SrAgIn (C2/m) / r2SCAN / E_f: -0.43 eV atom⁻¹
cubic SbAlO3 (Pm-3m, cubic) / PBEsol / E_f: -1.94 eV atom⁻¹